Within r2SCAN, AcPdCu4 (space group Cmmm) is found to have a volume of 16.6 Å³ per atom.
Within r2SCAN, Rb2SrCl4 (space group I-42d) is found to have a volume of 29.9 Å³ per atom.